optB86b-vdW gives tetragonal MgSb2 (magnesium antimonide) (#98) a mh* (harmonic average over directions) of 0.175 mₑ.
DFT-r2SCAN gives monoclinic BaTiNb2O8 (barium titanium niobium oxide) (#12) a mh* (harmonic average over directions) of 2.409 mₑ.
TASK predicts that SrAg2SeTe (P3m1) has a mh* (harmonic average over directions) of 0.401 mₑ.
SCAN predicts that cubic LiNbOsSn intermetallic (#216) has a mh* (harmonic average over directions) of 0.467 mₑ.
DFT-PBEsol gives rhombohedral KLi2P (potassium lithium phosphide) (#160) (remark: doubtful) a mh* (harmonic average over directions) of 0.588 mₑ.
DFT-PBEsol gives CsRbK2Au2P2 (Pm) a mh* (harmonic average over directions) of 1.694 mₑ, a VRH shear modulus G of 9.13 GPa, a Hill-averaged Young's modulus of 24.08 GPa, a max. Γ phonon freq. (computed cell) of 313.1 cm^-1, a mixing enthalpy with respect to P21/m RbKAuP and P21/m CsKAuP of 3.138 meV per atom and a Poisson's ratio (Hill) of 0.319.
HSE06+D3(BJ) gives monoclinic Br3Cl4I (#6) (remark: doubtful) a mh* (harmonic average over directions) of 0.937 mₑ.
DFT-PBEsol predicts that hexagonal FrYO2 (francium yttrium oxide) (#194) has a mh* (harmonic average over directions) of 0.799 mₑ, a VRH shear modulus G of 42.14 GPa, a Hill-averaged Young's modulus of 108.8 GPa, a C11 of 191.1 GPa and a C12 of 59.25 GPa.
DFT-PBEsol gives monoclinic CaTaNbO6 (calcium tantalum niobium oxide) (#8) (remark: doubtful) a mh* (harmonic average over directions) of 1.397 mₑ.
TASK gives Cd2SnSe2S2 (Fmm2) a mh* (harmonic average over directions) of 0.578 mₑ.
r²SCAN+D3(BJ) gives triclinic GaO5SSbZn2 (#1) a mh* (harmonic average over directions) of 0.962 mₑ.
DFT-PBEsol gives cubic In2MnZnF6 (indium manganese zinc fluoride) (#225) (remark: doubtful) a mh* (harmonic average over directions) of 2.003 mₑ.
DFT-PBEsol gives Al5P2Sb2As (P1) a mh* (harmonic average over directions) of 0.310 mₑ, a VRH shear modulus G of 36.78 GPa, a Hill-averaged Young's modulus of 93.66 GPa, a max. Γ phonon freq. (computed cell) of 411.1 cm^-1, a mixing enthalpy with respect to C2 Al5P2As3 and C2 Al5P2Sb3 of 7.583 meV per atom and a Poisson's ratio (Hill) of 0.273.
v2-sregTM gives triclinic In2SnSe5 (indium tin selenide) (#1) a mh* (harmonic average over directions) of 0.566 mₑ.
DFT-r2SCAN gives La3LuAu4O4 (I4mm) (remark: doubtful: the gap is so narrow that the bands may be inverted) a mh* (harmonic average over directions) of 0.317 mₑ.
DFT-PBEsol predicts that monoclinic lanthanum scandate (#11) (remark: doubtful) has a mh* (harmonic average over directions) of 2.281 mₑ.
MS1 predicts that AgBS2 (C2/c) has a mh* (harmonic average over directions) of 0.782 mₑ.
DFT-PBEsol gives tetragonal Br5Cs2ITh (#107) a mh* (harmonic average over directions) of 1.046 mₑ.
DFT-r2SCAN gives rhombohedral CInOY (#166) a mh* (harmonic average over directions) of 0.272 mₑ.
DFT-r2SCAN predicts that Cu2MnI4 (I-42m) has a mh* (harmonic average over directions) of 0.998 mₑ, a max. Γ phonon freq. (computed cell) of 198.4 cm^-1 and a maximum spin magnetic moment on a single atom of 4.518 μB.
r²SCAN+D3(BJ)-ATM+SOC gives triclinic As2BrClHg3 (#1) a mh* (harmonic average over directions) of 0.314 mₑ and a mixing enthalpy with respect to P-1 Hg3As2Cl2 and P-1 Hg3As2Br2 of 1.517 meV per atom.
DFT-PBEsol gives tetragonal Ag2ZnTiS4 (silver zinc titanium sulfide) (#82) a mh* (harmonic average over directions) of 0.961 mₑ, a VRH shear modulus G of 14.02 GPa, a Hill-averaged Young's modulus of 39.48 GPa, a C11 of 86.93 GPa and a C12 of 65.91 GPa.
DFT-PBEsol gives rhombohedral ordered PbCdS1.5Se0.5 (#166) a mh* (harmonic average over directions) of 0.385 mₑ, a VRH shear modulus G of 29.51 GPa, a Hill-averaged Young's modulus of 77.40 GPa, a C11 of 104.3 GPa and a C12 of 48.39 GPa.
DFT-HSE06 gives tetragonal CuAuIn2Te4 (copper gold indium telluride) (#82) a mh* (harmonic average over directions) of 0.123 mₑ and a mixing enthalpy with respect to I-42d AuInTe2 and I-42d CuInTe2 of -0.552 meV per atom.